Simulation summary

- trigonal PbAl₂ZrO₆ (112̄0) [P3̄m1], 3.4 Å thick: HISS+SOC calculated band gap 4.2 eV